Computed values

r2SCAN on HSE06 geometries run on rutile GeO2, Sb replacing Ge next to a vacant Ge site, charge -2, spin 1/2, about C1 symmetry, nucleus: Ge with 6 O at 1.87 to 1.94 Å, 3.27 Å from the atom with the most spin (remark: the isotropic part lacks core polarization) finished: isotropic ⁷³Ge hyperfine coupling a = 1.89 MHz, axial ⁷³Ge hyperfine coupling b (A∥ = a + 2b) = -0.08 MHz